Cl/β-Si$_3$N$_4$(0001) (reconstructed, no other adsorbates, Cl coverage 5.3 nm⁻²), 1.50 nm² cell
functional: r2SCAN+rVV10
remark: a rebuilt layer, which a real surface needn't reach; from a provisional projection
mean Cl-Si ICOHP (added Cl bonded to 1 Si): -7.95 eV
mean Cl-Si bond order ICOBI (added Cl bonded to 1 Si): 0.89